v2-sregTM run on Cs3NaAu2Sb2 (space group Pm) (remark: doubtful) finished: mh* (harmonic average over directions) = 1.411 m0